Simulation summary

When an In atom (bonded to 5 O and 1 H; to 5 O without the defect; 1.87 Å from the defect) at interstitial H (charge -1; as H on metal; nearest metals Ga at 1.7 Å, In at 1.9 Å, Zn at 2.8 Å, Zn at 2.9 Å and Zn at 3.2 Å) in a-InGaZnO (In:Ga:Zn = 1:1:2) is calculated with HSE06 on r²SCAN geometries (remark: such values missed their lab check, which had only other elements; a learned potential made the glass; usually not the lowest form at this charge; the sign means little, as η is near 1), the ¹¹⁵In NQCC (C_Q) is -264 MHz.

We ran DFT (r2SCAN) on an O vacancy decorated with 2 H atoms in the interfacial region of orthorhombic Hf0.5Zr0.5O2(100) on amorphous Al2O3 (0.0 Å into the amorphous Al2O3 from interface 1) (remark: one site in one model; a lower structure may be missing; the passivant doesn't stay bonded at the defect; a nearby site is lower; a lower state of another sort isn't counted; its depth differs with its charge; not checked against measurements) and found that its binding energy (positive if bound) relative to 2 free H atoms (Fermi level at the VBM of orthorhombic Hf0.5Zr0.5O2) is 8.97 eV.

When an ordered monolayer of the thiol C12H23F3S (R-SH → RS* + H*, R = 12,12,12-trifluorododecyl, H* on a surface anion) on uncovered (110) surface of TiO2 with the rutile structure (3.49 molecules per nm², 2 per cell) is calculated with rev-vdW-DF2 (remark: not checked against measurements; sensitive to the slab's thickness), the per-molecule reaction energy ΔE_r (from the uncoated surface and gaseous reactant, ΔE_r < 0 favorable) is -1.68 eV and the energy change per unit area on reaction of the gas with the uncoated surface (negative if energy is released) is -5.8 eV/nm².

We ran TASK on r²SCAN geometries on W-doped InGaZnO4 (R3m, 4% of Zn sites, 4.9×10²⁰ cm⁻³) (crystal with Ga and Zn in separate layers, periodic array of neutral dopants, at the undoped r2SCAN lattice, site symmetry 3m, no spin-orbit coupling) (remark: not checked against measurements) and found that its tungsten character of the conduction band edge is 0.4 % and its conduction band edge spin splitting (minority minus majority) is 0.026 eV.

We ran LC-ωPBE-D3(BJ)/SMD//B3LYP-D4 on the aqueous cleavage of the Si-Si bond of Si(SiH3)(OH)2-SiH3 (a cluster model of silicon) by HF2⁻ (no further explicit waters, etchant at 1 mol/L, associative path) (remark: this method missed its lab check; the change with temperature is unreliable; with so few waters the barrier may be far off) and found that its base-10 logarithm of the per-bond Eyring rate in s⁻¹ at 80 °C and an etchant concentration of 1 mol L⁻¹ is 3.6.

When wurtzite-structure GaN containing 8.33 at.% magnesium and 8.33 at.% zirconium relative to total cations ((0001) film at 0% biaxial strain, one quasi-random Ga40Mg4Zr4N48 cell, uniform polarization reversal through the layered hexagonal structure) is calculated with r²SCAN+rVV10 (remark: this method missed its lab check; real films switch at far lower fields), the intrinsic switching field from the maximum slope of the energy path, forward is 35.3 MV/cm and the E_c (intrinsic, max. path slope, backward) is 35.1 MV/cm.

When an O atom (bonded to 3 In; 3.64 Å from the defect) at interstitial H (charge +1; as a hydroxyl; nearest metals In at 2.5 Å, In at 2.7 Å, In at 2.9 Å, In at 3.2 Å and In at 3.3 Å) in amorphous In-Ga oxide (In:Ga = 3:1) is calculated with DFT (r2SCAN) (remark: such values missed their lab check; a learned potential made the glass), the ¹⁷O quadrupole coupling constant (C_Q) is 4.99 MHz and the EFG asymmetry parameter η is 0.22.

We ran HSE06+D3(BJ)//r²SCAN+rVV10 on monolayer WS2 under 3% of biaxial tension (remark: a thin slab's edges, which may be those of its other face) and found that its valence band maximum relative to the vacuum level is -5.95 eV and its conduction band minimum relative to the vacuum level is -4.36 eV.